| formula | space group | system | theory | proportion of states on the magnetic ions at that gap's poorer edge [%] |
|---|---|---|---|---|
| K2MnCl5 | Pnma | double counting: following, kelvin: 600 | PBEsol+DMFT at 600 K | 49 |